PBEsol gives a (100) thin film of CePd₂Si₂ (~8 Å thick) a magnetic moment of 0.14 μB/atom. EV93 predicts that MnPt4Ni5 in P4/m has a magnetic moment of 0.86 μB/atom. PBEsol gives V₂CoNi₂Si₄ in P3m1 a magnetic moment of 0.15 μB/atom. LDA gives the (101̄1) surface plane of TiPt₂Al₄ in R3̄m (thickness t = 10.9 Å) a magnetic moment of 0.00 μB/atom. PBEsol predicts that SrIrRhO6 in P312 has a magnetic moment of 0.20 μB/atom. PBEsol predicts that the (001) surface plane of CoPd₂ in I4/mmm (thickness t = 16.6 Å) has a magnetic moment of 0.90 μB/atom. HISS gives the (112̄0) surface plane of BaV₂F₆ in P3̄1m (thickness t = 8.3 Å) (remark: not the ground state) a magnetic moment of 0.67 μB/atom. r2SCAN predicts that a (110) thin film of Rh₅CoAl₄ (~8 Å thick, outermost Al replaced by Ni) has a magnetic moment of 0.71 μB/atom. WC gives the (110) surface of TiMn2Al in Fm-3m (10.4 Å film) (remark: doubtful) a magnetic moment of 0.95 μB/atom. PBEsol predicts that Mn₆Fe₆CoNi₂ in Cm (remark: doubtful) has a magnetic moment of 0.10 μB/atom. LDA gives the (112̄0) surface plane of Ru₂RhCoAl₄ in R3m (thickness t = 4.2 Å) a magnetic moment of 0.24 μB/atom. HISS predicts that the (101) surface plane of EuAgSeF in P4/nmm (thickness t = 11.1 Å) has a magnetic moment of 1.75 μB/atom. r²SCAN+rVV10 predicts that Fe6In2SnPb3 in Imm2 (remark: not the ground state) has a magnetic moment of 1.25 μB/atom. HSEsol gives a (101̄0) thin film of BaSr (~11 Å thick, outermost Ba replaced by Eu) a magnetic moment of 1.30 μB/atom. r2SCAN gives a (100) thin film of YMnSiN (≈7-Å-thick layer, indices in the ordered crystal's lattice basis) a magnetic moment of 0.49 μB/atom. r2SCAN predicts that the (112̄0) surface plane of RuCo₃ in P6̄m2 (thickness t = 7.7 Å) has a magnetic moment of 1.52 μB/atom.